First-principles data

formula & symmetry & system & measured & functional & remark & result \\
\hline
cubic CoIrSc₂ & Fm-3m, cubic & (1 1 0) face, d_slab = 8.9 Å & - & PET-OMat-S (machine-learned potential) & - & surface energy 1.67 J m-2 \\
Ti2Ta2N3 & Fmmm & - & - & r²SCAN & - & V/N 11.3 Å³ per atom \\
WReSe4 & Pmmn & sheet, 3 layers & - & optB86b-vdW & - & density of states N(E) averaged over approximately E_F ± 0.2 eV 0.430 states/eV per atom \\
monoclinic Sb₂Se₃ & P2₁/m, monoclinic & As on the Se site (site 3 of 3), substitution level 1/24 & undoped Sb2Se3 (orthorhombic, Pnma): band gap = 1.2 eV (0 K, approximate) & r2SCAN-L & doubtful: the cells may differ in a second way, such as a distortion that only some of them made, so their differences needn't come from the stated change & calculated largest eigenvalue gap in the neighborhood of the Fermi level 0.518 eV \\
hexagonal AuInSn & P6₃mc, hexagonal & Li on the Au site, substitution level 1/8 & - & MS-B86bl & - & density of states N(E) averaged over approximately E_F ± 0.4 eV 0.393 states/eV per atom \\
tetragonal CuGaSi₂Sr & I-4m2, tetragonal & - & - & AM05 & - & density of states N(E) averaged over approximately E_F ± 0.4 eV 0.224 states/eV per atom \\
triclinic BaSiTe₃ & P-1, triclinic & - & - & r²SCAN & - & V/N 37.6 Å³ per atom \\
tetragonal Br₂Cr & P4₂/mnm, tetragonal & (0 0 1) face, d_slab = 7.5 Å & - & vdW-DF2 & - & calculated energy band gap 0.26 eV \\
monoclinic Au₄Ca₃Ge₂ & C2/m, monoclinic & (1 1 0) face, d_slab = 8.2 Å & - & GGA-PBEsol & - & density of states N(E) averaged over approximately E_F ± 0.2 eV 0.410 states/eV per atom \\
cubic AuCuMgY & F-43m, cubic & - & - & r2SCAN+D3(BJ) & - & E_form -0.50 eV atom⁻¹ \\
triclinic Bi₂Cs₂O₅ & P1, triclinic & - & - & GGA-PBEsol & - & a-axis length 5.898 Å; b lattice parameter 6.641 Å; cell parameter along the c axis 6.914 Å; mass per unit volume 6.045 g/cm³; mean nearest-neighbour distance 2.282 Å; average distance between Cs and its 4 nearest neighbours 3.036 Å \\
tetragonal CuPd₉Sn₂ & P4/mmm, tetragonal & As on the Sn site, substitution level 1/4 & - & r2SCAN+SOC & - & density of states N(E) averaged over approximately E_F ± 0.4 eV 0.752 states/eV per atom \\
orthorhombic ordered ScSe₀.₈S₀.₂ & Immm, orthorhombic & - & - & r²SCAN & - & a-axis length 3.818 Å; b lattice parameter 5.412 Å; cell parameter along the c axis 19.18 Å; mass per unit volume 4.798 g/cm³; mean nearest-neighbour distance 2.670 Å; min. internuclear distance 2.580 Å \\
monoclinic ordered Hf₀.₅Ti₀.₅TaO₄ & Cm, monoclinic & P on the O site (site 4 of 8), substitution level 1/24 & - & r²SCAN & - & a-axis length 10.89 Å; b lattice parameter 3.896 Å; cell parameter along the c axis 8.048 Å; average distance from the dopant site to its 3 nearest neighbors 2.358 Å; change in cell volume per atom 3.825 % \\
tetragonal Pd₂TiZn₃ & P4mm, tetragonal & (1 1 0) face, d_slab = 6.7 Å & - & DFT-LDA & - & density of states N(E) averaged over approximately E_F ± 0.2 eV 0.663 states/eV per atom; maximum spin magnetic moment on a single atom 0.002 μB \\
CaLaPd4Ge2 & P-6m2 & (11-20) surface, 10.9 Å film & - & r2SCAN+SOC & - & work function Φ 3.70 eV \\